Calculated properties

With DFT (r2SCAN), we obtain for an In atom (neighbours O at 2.17, 2.17, 2.20, 2.22, 2.29 and 2.31 Å; nearest metal Zn at 3.04 Å; 4.66 Å from the defect) at an O vacancy (charge +1; the missing O was bonded to 1 Ga and 2 Zn; nearest metals Ga at 1.6 Å, Zn at 1.9 Å, Ga at 3.0 Å, Zn at 3.2 Å and Ga at 3.7 Å) in low-density amorphous InGaZnO₄ (5.53 g/cm³) (remark: not checked against measurements; a learned potential made the glass; this method's Ga and In couplings were 30 to 70% too small in two measured radicals; the isotropic part lacks core polarization; this form is never the stable one in HSE06) an A_iso(¹¹⁵In) of 40.6 MHz, a smallest-magnitude principal value of the ¹¹⁵In hyperfine tensor of 39.9 MHz, an intermediate-magnitude principal value of the ¹¹⁵In hyperfine tensor of 40.3 MHz and a largest-magnitude principal value of the ¹¹⁵In hyperfine tensor of 41.6 MHz.